Compound & Symmetry & Theory & Calculated G0W0 band gap [eV] \\
\hline
ordered Ti$_{3}$Sn$_{2}$W$_{1.5}$Mo$_{0.5}$O$_{16}$ & P1 & G₀W₀@r²SCAN & 3.28 \\
Bi$_{6}$MoO$_{9}$Cl$_{6}$ & P2$_{1}$/m & G₀W₀@r²SCAN & 2.23 \\
ordered Ba$_{0.5}$Sr$_{0.5}$O$_{2}$ & C2/m & G₀W₀@r²SCAN & 5.20 \\
NbReO$_{6}$ & P2$_{1}$/m & G₀W₀@r²SCAN & 2.36 \\